## a-InGaZnO4 with 6.9 surface OH sites per nm², band of the O-H stretch of hydrogen-bonded OH bonded to Si (one mode per cell) at the reacting site after the step O-SiH2(NEt2)* + H2O → O-SiH2(OH)* + HNEt2 (earlier: SiH2(NEt2)2 binds at O-H and loses NEt2 as HNEt2), 1.2 nm² cell
DFT (PBEsol) results
remark: not checked against measurements; one small patch, and a learned potential made the glass; the product may have lower forms
infrared intensity (per cell, field normal to the surface): 16 km/mol

## hexagonal GaN, As–Mn complex (As_N–Mn_Ga), charge +2, spin 1, about C3v symmetry, nucleus: Mn with 3 N at 1.80 to 1.81 Å and 1 As at 2.23 Å, part of the defect and with the most spin
DD-PBE0 on HSE06 geometries results
remark: transition-metal guests' couplings missed their lab check; the orbital term is left out, and may be large
isotropic ⁵⁵Mn hyperfine coupling a: -56.4 MHz
axial ⁵⁵Mn hyperfine coupling b (A∥ = a + 2b): 44.7 MHz

## In_i in amorphous CaMgSi2O6, charge +3, Fermi level at mid-gap, mean over cells' lowest sites
PBEsol on r2SCAN geometries results
remark: not checked against measurements; a learned potential made the glass
solution energy (against bulk In): 1.49 eV
solution energy (against a free In atom): -1.23 eV

## free-standing (101) slab of polar orthorhombic (Pca21) Hf0.5Zr0.5O2 with 12 cation layers, polar axis c, Hf and Zr in alternate planes, with 3 H2O taken up on each face and 1 × (H⁺ taken off on the positive face and H⁺ added on the negative face) per 37 Å² cell
r2SCAN on r2SCAN+rVV10 geometries results
remark: not checked against measurements; the bare film is only metastable
energy change from the bare film (per cell, taking up H2O, negative if favorable): -10.117 eV

## second TS for breaking the Sn-O bond of Sn(OH)-OSnOH (model cluster for SnO) by H2O2 in water without O-O scission, 3 further explicit waters, etchant at 1 mol/L, a path on which the metal first binds the new group; at this point: Sn-O forms and H transfer
B3LYP-D4/C-PCM results
Sn-O distance (bond to the leaving group): 2.218 Å
magnitude of the imaginary frequency: 541 cm-1
Sn-O distance (forming bond): 2.732 Å
angle between the forming bond and the bond to the leaving group: 73 degrees

## O-site vacancy in 9:1 In:Sn amorphous oxide (cation atomic ratio), mean over sites
HSE06 (relaxed in HSE06) results
remark: a learned potential made the glass; probably too shallow; leaves out levels buried in the valence band, so may be too shallow; some of its traps are shallow in r2SCAN, and may ionise in a larger cell
filled Kohn-Sham defect level relative to the conduction band minimum (charge 0): -0.81 eV

## Ge on Ga's site with added H near the interface of SiO2 on the polar faces of GaN, 3.2 Å into the GaN from interface 1, the Ga face, (0001), of GaN against SiO2
HSE06 hybrid DFT results
remark: one site in one model
net spin moment (charge state 0): 0.00 μB

## gaseous Co(SiHCl2)(tmeda)Cl, tmeda: tetramethylethylenediamine
r2SCAN-D4//ωB97X-D3(BJ) results
energy of the doublet relative to the quartet: 17.7 kJ/mol